Calculations on AlB5N5P in P3m1 with r2SCAN+D3(BJ) yield a density of states within about 0.4 eV of the Fermi level of 0.262 states/eV per atom.
Calculations on hexagonal Fe<sub>7</sub>Ge<sub>4</sub> in P-6m2, hexagonal with rev-vdW-DF2 yield a density of states within about 0.4 eV of the Fermi level of 0.905 states/eV per atom, a spin polarisation near the Fermi level of -34.97 % and a largest spin moment on one atom of 2.303 μB.
Calculations on orthorhombic AuF<sub>2</sub> in Pbca, orthorhombic with rev-vdW-DF2 yield a density of states within about 0.4 eV of the Fermi level of 0.450 states/eV per atom.
With PBE+D4, we obtain for hexagonal Sr<sub>2</sub>Hg<sub>2</sub>CTe in P-6, hexagonal (at 1 GPa) a density of states within about 0.4 eV of the Fermi level of 0.291 states/eV per atom.
Calculations on orthorhombic HfZrTi<sub>2</sub>Si<sub>8</sub> in Amm2, orthorhombic (-2% biaxial strain in the (001) plane) with AM05 yield a density of states within about 0.4 eV of the Fermi level of 0.260 states/eV per atom.
With DFT-PBEsol, we obtain for NbMo2ReS8 in P-6m2 a density of states within about 0.4 eV of the Fermi level of 0.399 states/eV per atom and a spin polarisation near the Fermi level of 7.39 %.
With DFT-PBEsol, we obtain for tetragonal Fe<sub>2</sub>PdNi in P4/mmm, tetragonal (remark: doubtful) a density of states within about 0.4 eV of the Fermi level of 1.173 states/eV per atom and a spin polarisation near the Fermi level of -73.01 %.
With DFT-r2SCAN, we obtain for Mo6PbSe4S4 in P-1 (+1% biaxial strain in the (001) plane) (remark: doubtful: the average over energy may be far from the value at the Fermi level itself, and can even change the other way) a density of states within about 0.4 eV of the Fermi level of 0.428 states/eV per atom.
With PBE+D3(BJ), we obtain for monoclinic WMoSe<sub>2</sub>Te<sub>2</sub> in P2<sub>1</sub>/m, monoclinic (+2.25% uniaxial strain along [100]) a density of states within about 0.4 eV of the Fermi level of 0.337 states/eV per atom, an energy relative to the unstrained cell of 4.946 meV/atom and a uniaxial stress, positive in tension of 2.996 GPa.
With DFT-PBE, we obtain for monoclinic Ti<sub>3</sub>VO<sub>8</sub> in C2/m, monoclinic (remark: doubtful) a density of states within about 0.4 eV of the Fermi level of 0.283 states/eV per atom and a spin polarisation near the Fermi level of 89.88 %.
With DFT-r2SCAN, we obtain for GeSi7C4 in P3m1 a density of states within about 0.4 eV of the Fermi level of 0.187 states/eV per atom.
Calculations on orthorhombic MnVO<sub>4</sub> in Cmcm, orthorhombic (-3% uniaxial strain along [100]) with DFT (LDA) yield a density of states within about 0.4 eV of the Fermi level of 0.427 states/eV per atom, a spin polarisation near the Fermi level of -77.23 %, a largest spin moment on one atom of 1.921 μB, an energy relative to the unstrained cell of 5.485 meV/atom and a uniaxial stress, positive in tension of -5.301 GPa.
With DFT (LDA), we obtain for orthorhombic HfW<sub>2</sub>TiO<sub>8</sub> in Cmm2, orthorhombic (-0.75% biaxial strain in the (001) plane) a density of states within about 0.4 eV of the Fermi level of 0.473 states/eV per atom.
Calculations on rhombohedral Ge<sub>3</sub>Ga<sub>2</sub>Te<sub>6</sub> in R3m, rhombohedral (-1% biaxial strain in the (0001) plane) with rev-vdW-DF2 yield a density of states within about 0.4 eV of the Fermi level of 0.308 states/eV per atom, an energy relative to the unstrained cell of 1.423 meV/atom and a mean in-plane stress, positive in tension of -0.828 GPa.
Calculations on monoclinic Si<sub>8</sub>C<sub>5</sub>Ge<sub>3</sub> in Cm, monoclinic (+2.4% uniaxial strain along [001]) with DFT-r2SCAN yield a density of states within about 0.4 eV of the Fermi level of 0.111 states/eV per atom, an energy relative to the unstrained cell of 5.237 meV/atom and a uniaxial stress, positive in tension of 5.182 GPa.
Calculations on cubic NiCo<sub>2</sub>Se<sub>4</sub> in Fd-3m, cubic (on the lattice of NiCo2S4) with DFT-r2SCAN yield a density of states within about 0.4 eV of the Fermi level of 0.334 states/eV per atom.